Calculated properties

Crystal	Space group	System	Theory	Remark	Result
SiO2 on Si(001) under 1.5% biaxial compression	-	Si atom (bonded to 1 H at 1.52 Å and 4 O at 1.70 to 1.72 Å; bonded to the added H; 5.4 Å into the amorphous SiO2 from the interface) at interstitial H (charge -1; 5.1 Å into the amorphous SiO2 from the interface) in a stack	HSE06 ΔSCF	atoms' shifts narrowly missed their lab check; one small model of the interface; the frozen core made Si's shifts 12% too large in test molecules; includes this model's interface dipole	Si 2p CLS vs. the average BE inside defect-free Si 2.10 eV
HfSiO4	I41/amd	P on Si's site next to interstitial H, charge -2, atom: Si with 1 H at 1.55 Å, 4 O at 1.73 to 1.78 Å and 1 P at 2.30 Å, 1.5 Å from the defect	HSE06 ΔSCF on r²SCAN geometries	such values missed their lab check; the frozen core may make Si's shifts 10 to 20% too large	E$_B$(Si 2p) − E$_B$(Si 2p, perfect crystal) -1.54 eV
4H-SiC(11$\bar{2}$0)/SiO$_2$ interface structure	-	Si atom (bonded to 2 O at 1.62 to 1.63 Å and 2 C at 1.79 to 1.89 Å; 2.4 Å from the defect's centre; 0.1 Å into the amorphous SiO2 from the interface) at N on C's site with added H (charge 0; 2.1 Å into the 4H-SiC from the interface) in a stack	PBEsol ΔSCF on HSE06 geometries	atoms' shifts narrowly missed their lab check; one small model of the interface; the frozen core made Si's shifts 12% too large in test molecules; includes this model's interface dipole	Si 2p core-level shift relative to the mean binding energy inside defect-free 4H-SiC 0.59 eV; initial-state Si 2p CLS vs. the mean line of the defect-free 4H-SiC interior -0.04 eV; final-state term of ΔBE(Si 2p) vs. avg. BE inside defect-free 4H-SiC 0.63 eV
HfO$_2$/SiO$_2$ on strained Si$_{0.75}$Ge$_{0.25}$(001) lattice-matched in plane to Si	-	Si atom (bonded to 2 O at 1.62 to 1.63 Å and 2 Ge at 2.36 Å; bonded to the added O; 0.4 Å into the Si0.75Ge0.25 from the Si0.75Ge0.25/SiO2 interface at the channel's lower face) at a Si dangling bond (backed by two Ge and one O) with added OH (charge 0; 0.4 Å into the amorphous SiO2 from the Si0.75Ge0.25/SiO2 interface at the channel's lower face) in a stack	HSE06 ΔSCF	atoms' shifts narrowly missed their lab check; one small model of the interface; the alloy is an ordered stand-in; the frozen core made Si's shifts 12% too large in test molecules	Si 2p BE shift vs. the same atom without the defect 0.49 eV